DFT results

[LDA] Ti3TaAl4 in No. 5 (remark: doubtful: the average over energy may be far from the value at the Fermi level itself, and can even change the other way): DOS within ~0.2 eV of EF = 0.785 states/eV per atom
[PBEsol] TaZr3C4 in No. 221: DOS within ~0.2 eV of EF = 0.214 states/eV per atom
[HSE06] Co2HfGa in No. 123, biaxial ε∥ = +1.5%, (001) plane: DOS within ~0.2 eV of EF = 0.380 states/eV per atom, mean Fermi velocity ⟨vF⟩ = 4.492 10⁵ m/s, half-trace of the in-plane stress tensor (compression negative) = 4.668 GPa
[PBEsol] HfPdGeSi in Pmn21: DOS within ~0.2 eV of EF = 0.388 states/eV per atom, isotropic shear modulus μ (Hill approximation) = 35.17 GPa, aggregate Young's modulus Y (VRH) = 97.15 GPa, VRH Poisson's ratio = 0.381, aggregate compressional wave velocity VP = 4.405 km/s, transverse sound velocity vt of the polycrystalline aggregate = 1.931 km/s
[HISS] CoSnO2 in P63/mmc: DOS within ~0.2 eV of EF = 0.084 states/eV per atom
[HISS] HfIrCuAl in F-43m: DOS within ~0.2 eV of EF = 0.500 states/eV per atom, mean Fermi velocity ⟨vF⟩ = 5.036 10⁵ m/s, isotropic shear modulus μ (Hill approximation) = 48.75 GPa, aggregate Young's modulus Y (VRH) = 134.7 GPa, C11 = 231.5 GPa, C12 = 169.2 GPa
[PBEsol+SOC] Fe6ZnSi in No. 123: DOS within ~0.2 eV of EF = 0.822 states/eV per atom, largest on-site spin moment = 2.441 Bohr magnetons, maximum magnitude of the site-projected orbital moment = 0.055 Bohr magnetons
[mBEEF] LaRuSi3 in I4mm: DOS within ~0.2 eV of EF = 0.364 states/eV per atom
[LDA (VWN)] Mg6AgZn in No. 139: DOS within ~0.2 eV of EF = 0.367 states/eV per atom
[LDA] NbMo2 in No. 63: DOS within ~0.2 eV of EF = 0.527 states/eV per atom
[WC] NbPtAl2 in No. 123: DOS within ~0.2 eV of EF = 0.442 states/eV per atom, mean Fermi velocity ⟨vF⟩ = 4.405 10⁵ m/s
[PBEsol] MoAlB4 in No. 191: DOS within ~0.2 eV of EF = 0.378 states/eV per atom, isotropic shear modulus μ (Hill approximation) = 143.7 GPa, aggregate Young's modulus Y (VRH) = 359.5 GPa, C11 = 587.0 GPa, C12 = 162.7 GPa, C13 = 68.05 GPa